Calculated properties

revPBE predicts that Zr2CIn MAX phase has a computed band gap of 0.00 eV.
In the lab, LaAlO3 (perovskite, R-3c) shows a formation enthalpy of -1801.6 kJ/mol, or -3.7345 eV/atom (298 K). DFT (r2SCAN) predicts that LaAlO3 [R3m] has a formation energy of -3.32 eV per atom.
DFT (PBEsol) gives PtCoAl2 [Fm-3m] (remark: without LO-TO splitting) a highest zone-center phonon of 332 cm⁻¹.
PET-OMAD-S (machine-learned potential) predicts that GaAl [R-3m] (-3% biaxial strain in the (0001) plane) has an energy relative to the unstrained cell of 7.957 meV/atom and a mean in-plane stress, positive in tension of -2.776 GPa.
DFT (LDA) gives ordered AlAs0.5Sb0.5 [P-4m2] a volume of 25.3 Å³ per atom.
Experiment gives InTe (I4/mcm) a formation enthalpy of -17.2 kcal/mol (298 K). PBE+D3 gives InTe [P-6m2] (remark: doubtful: it includes the strain energy of another functional's geometry) a formation energy of -0.34 eV per atom.
GFN1-xTB (tight binding) predicts that In2GaP3 [P3m1] (biaxial ε_∥ = -1%, (0001) plane) has a volume of 24.6 Å³ per atom.
Measurements on BN (P63mc) find a formation enthalpy of -262 kJ/mol, or -1.36 eV/atom (w-BN (wurtzitic), 298 K, derived from measured w-BN to h-BN transformation enthalpy, differential scanning calorimetry). SevenNet-l3i5 (machine-learned potential) predicts that w-BN [P63mc] (remark: doubtful: it includes the strain energy of another functional's geometry) has a formation energy of -1.23 eV per atom.
DFT (PBE) predicts that ordered Na1.5Li1.5Sb [P3m1] has a lowest optical phonon at the zone centre (negative if imaginary) of 42.34 cm⁻¹.
MACE-MPA-0 (machine-learned potential) predicts that CsCl-type RhMg [Pm-3m] has a bulk modulus of 107 GPa.
DFT (r2SCAN) predicts that WHfCAl [R3m] (remark: doubtful: it includes the strain energy of another functional's geometry) has a formation energy of -0.36 eV per atom.
DFT (LDA) predicts that HfZr2SnSe8 [I-4] (remark: doubtful: it includes the strain energy of another functional's geometry) has a formation energy of -0.97 eV per atom.